Simulation summary

compound	symmetry	method	volume per atom [A^3/atom]
PtV2	Fmmm, no. 69	r²SCAN	14.1
Cu6MnCm4S10	P-1, no. 2	r²SCAN	18.4